Simulation summary

Task: estimate the LAK on r2SCAN geometries result for heavily doped SiGe (F-43m) with 3.12% substitution of Si by V ([V] = 7.3×10²⁰ cm⁻³) (ordered alloy, periodic array of neutral dopants, at the undoped r2SCAN lattice, no spin-orbit coupling) (remark: not checked against measurements).
Answer: spectral weight of the band crossing EF after unfolding 72 %, contribution of vanadium orbitals to the band on the Fermi surface (FS) 18 % and site-projected band weight at the Fermi surface (replaced atom, before doping) 1.3 %

Task: estimate the TASK on r2SCAN geometries result for GaAs (F-43m) at 6.25% Hg occupancy of the Ga site (1.4×10²¹ Hg atoms per cm³) (periodic array of neutral dopants, at the undoped r2SCAN lattice, no spin-orbit coupling) (remark: not checked against measurements).
Answer: spectral weight of the band crossing EF after unfolding 68 %, contribution of mercury orbitals to the band on the Fermi surface (FS) 8.7 % and site-projected band weight at the Fermi surface (replaced atom, before doping) 1.7 %

Q: What does TASK on r2SCAN geometries give for InAs (F-43m) at 6.25% Sn occupancy of the As site (1.1×10²¹ Sn atoms per cm³) (periodic array of neutral dopants, at the undoped r2SCAN+rVV10 lattice, no spin-orbit coupling) (remark: not checked against measurements)?
A: The spectral weight of the band crossing EF after unfolding is 57 %, the contribution of tin orbitals to the band on the Fermi surface (FS) is 19 % and the site-projected band weight at the Fermi surface (replaced atom, before doping) is 4.6 %.